Calculated properties

* otherwise clean 2×1 surface of fully strained Si0.75Ge0.25(001) on Si, in-plane strain −1.0%, reaction Cl* + H* → HCl(g) (recombinative desorption) at neighbouring atoms of two dimers in one row (Si-Cl and Ge-H), 2.36 nm² simulation cell: r2SCAN+rVV10 (remark: one random arrangement of the alloy) change in zero-point energy on reaction to the separated products -0.07 eV
* otherwise H-covered Ge(001)-2×1, reaction SiH2(g) → SiH2* (addition to dangling bonds; the Si atom bridges the two sites) at the two atoms of one dimer (bare Ge and bare Ge), 2.56 nm² cell: r2SCAN+rVV10 (remark: a structure isn't fully relaxed) ZPE contribution to the overall reaction energy, from the separated reactants to the product 0.15 eV
* otherwise adsorbate-free Si(001) 2×1 surface with one P atom in the subsurface directly under the adsorption site, reaction Cl* + H* → HCl(g) (recombinative desorption) at the two atoms of one dimer (Si-Cl and Si-H), 2.36 nm² simulation cell: r2SCAN+rVV10 change in zero-point energy on reaction to the separated products -0.09 eV
* amorphous AlN, reaction Al-N + HCl → Al-Cl + H-N of one molecule with one Al-N bond, at one 1.89 Å bond picked as typical, with the attacked Al bonded to 4 N, and the leaving N to 4 Al at angles of 100°, 121° and 122° to the bond: r2SCAN+rVV10 (remark: a learned potential made the glass; other bonds change too; the molecule falls apart with no barrier; the attacked bond doesn't fully break) ΔE_ZPE for the reaction (starting from the free gas and the empty glass) 0.20 eV
* Si(001) 2×1 surface without co-adsorbates, reaction SiHCl* → SiCl* + H* (decomposition of an adsorbed fragment; the group's H moves to a surface Si atom that is bonded to its site) bridging neighbouring atoms of two dimers in one row (Si and Si), 2.36 nm² simulation cell: r2SCAN+rVV10 (remark: a state with two lone dangling bonds may have a lower, spin-polarized form; its electronic state is in doubt) zero-point energy correction to the reaction energy -0.01 eV
* bare GaAs(001)-c(4×4) (β structure), reaction AsH3(g) → AsH2* + H* (dissociative adsorption) at the two atoms of one dimer (bare As and bare As), dimer in the middle position of its block, in-plane cell area 1.28 nm²: r2SCAN+rVV10 (remark: other bonds change too) ZPE contribution to the overall reaction energy, from the separated reactants to the product 0.03 eV
* otherwise H-passivated 4H-SiC(000-1) surface with bilayer-high steps, reaction H2O(g) → OH* + H* (dissociative adsorption; OH goes to the Si atom and H to the C atom) at an atom of a step's edge and the lower terrace's nearest (bare Si and bare C), 2.62 nm² simulation cell: r2SCAN+rVV10 ZPE contribution to the overall reaction energy, from the separated reactants to the product 0.14 eV
* otherwise chlorine-terminated Si(001) 2x1 surface with rebonded SB-type steps, reaction Cl* + H* → HCl(g) (recombinative desorption) at two neighbouring rebonded atoms at a step's foot (Ge-Cl and Ge-H), 4.73 nm² simulation cell: r2SCAN+rVV10 (remark: a state with two lone dangling bonds may have a lower, spin-polarized form) change in zero-point energy on reaction to the separated products -0.06 eV
* clean bixbyite In2O3(111), ligand transfer O* + NbCl5 → O-NbCl4* + Cl*, which hands Cl to a top In atom (originally bonded to 5 O), in-plane supercell area: 1.78 nm2: r2SCAN+rVV10 (remark: other bonds change too) ZPE(product) − ZPE(separated reactants) 0.04 eV
* amorphous SiCN:H dielectric whose H atomic fraction is 21% (represented by Si46N32C26H28), reaction Si-N + NH3 → Si-NH2 + H-N of one molecule with one Si-N bond, at one 1.79 Å bond picked for a low transition state and for a low product, with the attacked Si bonded to 1 H and 3 N, and the leaving N to 3 Si at angles of 89° and 120° to the bond: r2SCAN+rVV10 (remark: the glass is a bond-switching model; this glass's gap and easiest reactions may be those of defects; the molecule falls apart with next to no barrier) ΔE_ZPE for the reaction (starting from the free gas and the empty glass) 0.09 eV
* Pt(111) with 3.7 Cl per nm² on its terrace, etch step *PtCl + *Cl → PtCl2(g) (the Pt is an adatom, and takes Cl from the terrace), 1.07 nm² cell: r2SCAN+rVV10 (remark: its electronic state is in doubt; the open-shell product is less sure) zero-point vibrational energy correction to the reaction energy, final state the separated products -0.02 eV
* clean (100) surface of MgO, ligand transfer O* + SOCl2 → O-SOCl* + Cl*, which hands Cl to a top Mg atom (originally bonded to 5 O), in-plane supercell area: 1.41 nm2: r2SCAN+rVV10 (remark: the ligand ends on another atom) ZPE(product) − ZPE(separated reactants) 0.05 eV
* H-covered Al(111) (0.9 H atoms per nm² on the terrace), etch step *AlH2 + *H → AlH3(g) (the Al is an adatom, and takes H from the terrace), in-plane supercell area: 1.10 nm2: r2SCAN+rVV10 zero-point vibrational energy correction to the reaction energy, final state the separated products -0.04 eV
* Si(001)-2x1:H, reaction Cl(g) + H* → HCl(g) (abstraction by a radical) at a surface Ge atom next to Si, 2.36 nm² simulation cell: r2SCAN+rVV10 ZPE(separated products) − ZPE(separated reactants) -0.02 eV
* bare bixbyite Y2O3(111), etch step Cl2(g) → Cl (on 1 O) + Cl (on 3 Y) (Cl2 breaking its Cl-Cl bond), 1.94 nm² cell: r2SCAN+rVV10 ZPE(product) − ZPE(separated reactants) 0.03 eV
* amorphous InGaZnO4 with an unpassivated surface, etch step (*Cl)(*O)2ZnCl → the surface without it + ZnCl2(g) (ZnCl2 leaving; once the site has reacted with 2 HCl), in-plane supercell area: 1.16 nm2: r2SCAN+rVV10 (remark: one patch of a glass that a learned potential made; other bonds change too) zero-point vibrational energy correction to the reaction energy, final state the separated products 0.01 eV
* bare tetragonal SrTiO3(001), TiO2-ended, etch step F2(g) → F (on 1 O and 1 Ti) + F (on 1 Ti) (F2 breaking its F-F bond), 1.21 nm² cell: r2SCAN+rVV10 ZPE(product) − ZPE(separated reactants) 0.06 eV
* Si3N4 (amorphous, surface NH2: 4.3 nm⁻², surface NH: 4.3 nm⁻²), etch step (*N)3SiF + HF(g) + H2O(g) → (*N)2SiF2 + *NH + H2O(g) (HF breaking the Si-N back bond, with H2O as the proton's relay), cleavage of the 1.74 Å bond of the Si initially coordinated by F at 1.61 Å and N at 1.74, 1.74 and 1.75 Å, cell area 1.16 nm²: r2SCAN+rVV10 (remark: its edge-sharing tetrahedra may be unusually reactive; one patch of a glass that a learned potential made; one site of one small amorphous model; the surface is metastable, as it has a lower form) ΔE_ZPE (separated reactants → separated products) 0.13 eV
* clean (0001) surface of cobalt, etch step Cl2(g) → 2 Cl (each on 3 Co) (Cl2 breaking its Cl-Cl bond), in-plane supercell area: 0.84 nm2: r2SCAN+rVV10 ZPE(product) − ZPE(separated reactants) 0.03 eV
* clean (-111)-oriented slab of monoclinic ZrO2, ligand transfer O* + CCl4 → O-CCl3* + Cl*, which hands Cl to a top Zr atom (originally bonded to 6 O), in-plane supercell area: 1.33 nm2: r2SCAN+rVV10 (remark: the ligand ends on another atom) ZPE(product) − ZPE(separated reactants) 0.05 eV
* Cl-covered Ti(0001) (0.8 Cl atoms per nm² on the terrace), etch step *TiCl2 + *Cl → TiCl3(g) (the Ti is an adatom, and takes Cl from the terrace), in-plane supercell area: 1.19 nm2: r2SCAN+rVV10 (remark: other bonds change too; r2SCAN+rVV10's magnetism here may be an artefact; the open-shell product is less sure) zero-point vibrational energy correction to the reaction energy, final state the separated products -0.04 eV
* otherwise hydrogen-terminated silicon (001)-2×1 surface in which the first atom shares its dimer with one tin atom, reaction Cl* + H* → HCl(g) (recombinative desorption) at neighbouring atoms of two dimers in one row (Si-Cl and Si-H), 2.36 nm² simulation cell: r2SCAN+rVV10 change in zero-point energy on reaction to the separated products -0.08 eV
* F-terminated m-HfO2(-111) (18.3 F nm⁻²), ligand transfer F* + Si(CH3)4 → CH3* + SiF(CH3)3, which hands CH3 to a top Hf atom (originally bonded to 5 F and 3 O), in-plane supercell area: 1.31 nm2: r2SCAN+rVV10 (remark: other bonds change too; the product has a lower form; the starting site has a lower form; the surface is metastable, as it has a lower form) ZPVE correction to ΔE_rxn (separated products relative to separated reactants) 0.00 eV
* Hf2Si2O5N2 in the amorphous state, reaction Si-O + H2O → Si-OH + H-O of one molecule with one Si-O bond, site selected as typical, Si–O distance 1.59 Å, first shell of 3 O and 1 N for the attacked Si and 2 Si for the leaving O, Si–O–Si = 171°: r2SCAN+rVV10 (remark: a learned potential made the glass; other bonds change too; the attacked bond doesn't fully break) ΔE_ZPE for the reaction (starting from the free gas and the empty glass) 0.11 eV
* Si2N2O in the amorphous state, reaction Si-O + H2O → Si-OH + H-O of one molecule with one Si-O bond, site selected as typical, Si–O distance 1.64 Å, first shell of 1 O and 3 N for the attacked Si and 2 Si for the leaving O, Si–O–Si = 114°: r2SCAN+rVV10 (remark: a learned potential made the glass; other bonds change too; the attacked bond doesn't fully break) ΔE_ZPE for the reaction (starting from the free gas and the empty glass) 0.12 eV
* α-cristobalite SiO2(101) with 4.9 single silanols per nm², reaction O-Hf(C5H5)(NMe2)2* + iPrOH → O-Hf(C5H5)(NMe2)(OiPr)* + HNMe2 (co-reactant's ligand exchange; following O-H* + HfCp(NMe2)3 → O-Hf(C5H5)(NMe2)2* + HNMe2; the grafted Hf is bonded to one O of the surface), 1.63 nm² cell: r2SCAN+rVV10 (remark: other bonds change too) ZPE(separated products) − ZPE(separated reactants) -0.02 eV
* adsorbate-free W(110), reaction B2H6 → H* + B2H5* (dissociative adsorption), 1.13 nm² simulation cell: r2SCAN+rVV10 (remark: other bonds change too) ZPE contribution to the overall reaction energy, from the separated reactants to the product -0.11 eV
* bare Rh(111), reaction Cu(acac)2 → Cu(acac)* + acac* (dissociative adsorption), 0.99 nm² cell: r2SCAN+rVV10 (remark: r2SCAN+rVV10's magnetism here may be an artefact) ZPE contribution to the overall reaction energy, from the separated reactants to the product -0.09 eV